DFT results

A (11-20) slab of AuNaSe in P63/mmc (8.8 Å thick film) was studied in PBEsol, where its surface energy equals 0.2 J m-2.
Within PBE, a (100) slab of D023 Al3Ti (5.8 Å thick film) is found to have a surface energy of 1.7 J m-2.
A (11-20) slab of CGe3 in P3m1 (7.3 Å thick film) was studied in optB88-vdW (remark: doubtful: it includes the strain energy of another functional's geometry), where its surface energy equals 0.5 J m-2.
Within SevenNet-l3i5+D3(BJ) (machine-learned potential), a (110) slab of anatase (O2Ti) (6.7 Å thick film) is found to have a surface energy of 1.5 J m-2. Experiment gives O2Ti (anatase, I41/amd) a mean surface energy of 0.74 J/m² (anhydrous surface).
A (100) slab of HfO6Sr2Ti in I4/m (8.5 Å thick film) was studied in MACE-MPA-0 (machine-learned potential), where its surface energy equals 1.1 J m-2.
Within MACE-MPA-0 (machine-learned potential), the (11-20) surface of InBP2 in R3m (7.2 Å film) is found to have a surface energy of 0.1 J m-2.
A (010) slab of AuLa in Cmcm (11.4 Å thick film) was studied in r²SCAN (remark: doubtful: it includes the strain energy of another functional's geometry), where its surface energy equals 0.8 J m-2.
Within PBE, a (11-20) slab of CHfNZr in R3m (9.7 Å thick film) (remark: doubtful: it includes the strain energy of another functional's geometry) is found to have a surface energy of 3.1 J m-2.
Within PBE, a (11-20) slab of CN2Nb2W in P3m1 (4.4 Å thick film) is found to have a surface energy of 3.0 J m-2.
Within r²SCAN, the (0001) surface of Cr2CN in P-3m1 (8.1 Å film) (remark: doubtful: it includes the strain energy of another functional's geometry) is found to have a surface energy of 0.8 J m-2.
A (11-20) slab of Cd2Se2TeZn in P3m1 (4.4 Å thick film) was studied in MACE-MPA-0 (machine-learned potential), where its surface energy equals 0.2 J m-2.
Within r²SCAN, a (110) slab of Si4TaTi in C2/m (6.9 Å thick film) (remark: doubtful: it includes the strain energy of another functional's geometry) is found to have a surface energy of 1.9 J m-2.
Within r²SCAN, a (11-20) slab of ilmenite-type KO3Sb (11.0 Å thick film) (remark: doubtful: it includes the strain energy of another functional's geometry) is found to have a surface energy of 0.7 J m-2.
A (11-20) slab of O3Sc2 in R-3 (8.1 Å thick film) was studied in rigid-ion Morse (force field), where its surface energy equals 1.6 J m-2.
A (010) slab of CoMnP in Pnma (3.4 Å thick film) was studied in LDA (remark: doubtful: it includes the strain energy of another functional's geometry), where its surface energy equals 2.9 J m-2.
A (100) slab of O4SiTi in Pmn21 (8.5 Å thick film) was studied in optB86b-vdW (remark: doubtful: it includes the strain energy of another functional's geometry), where its surface energy equals 1.7 J m-2.
Within MACE-MPA-0 (machine-learned potential), a (110) slab of BaO2Sr in P4/mmm (10.7 Å thick film) is found to have a surface energy of 0.3 J m-2.
Within r²SCAN, a (100) slab of PdPt in P4/nmm (8.2 Å thick film) (remark: doubtful: it includes the strain energy of another functional's geometry) is found to have a surface energy of 2.0 J m-2.
Within PBE, a (10-10) slab of Al2Cu in P-3m1 (5.0 Å thick film) is found to have a surface energy of 1.0 J m-2.
Within r²SCAN, a (010) slab of MnP-type GePd in Pnma (7.0 Å thick film) is found to have a surface energy of 1.2 J m-2.
A (111) slab of La3Mg in Pm-3m (11.6 Å thick film) was studied in PBE (remark: doubtful: it includes the strain energy of another functional's geometry), where its surface energy equals 0.7 J m-2.
Within PBE, a (001) slab of Ag2CO3 in P21/m (14.8 Å thick film) (remark: doubtful: it includes the strain energy of another functional's geometry) is found to have a surface energy of 0.4 J m-2.
Within rev-vdW-DF2, a (100) slab of As2In3P in I-4m2 (8.5 Å thick film) (remark: doubtful: it includes the strain energy of another functional's geometry) is found to have a surface energy of 0.6 J m-2.
The (110) surface of Nb2Cr2CN in P4mm (6.4 Å film) was studied in PET-OMat-S (machine-learned potential), where its surface energy equals 1.6 J m-2.
A (11-20) slab of MoN2Ti in P-6m2 (8.5 Å thick film) was studied in PBEsol, where its surface energy equals 2.9 J m-2.
Within PW91, a (100) slab of OSW in Cmmm (10.4 Å thick film) (remark: doubtful: it includes the strain energy of another functional's geometry) is found to have a surface energy of 0.9 J m-2.
A (11-20) slab of LaO3Y in P3m1 (9.5 Å thick film) was studied in r²SCAN (remark: doubtful: it includes the strain energy of another functional's geometry), where its surface energy equals 1.2 J m-2.
Within EAM (force field), a (11-20) slab of Al4Cu2Ni in R3m (5.5 Å thick film) is found to have a surface energy of 1.3 J m-2.
The (0001) surface of hcp Zn in P63/mmc (7.0 Å film) was studied in PBEsol, where its surface energy equals 0.5 J m-2. In the lab, the (0001) surface of Zn (P63/mmc) shows a surface energy of 0.575 J/m² (hcp, single crystal, (0001) face, cleavage).
Within r²SCAN, a (001) slab of B-O5Ta2 (13.4 Å thick film) is found to have a surface energy of 1.8 J m-2.
Within PBE, a (11-20) slab of AlAs2Sc in R-3m (5.7 Å thick film) is found to have a surface energy of 1.0 J m-2.
A (110) slab of L10 MnPt (10.1 Å thick film) was studied in r²SCAN (remark: not the ground state), where its surface energy equals 1.8 J m-2.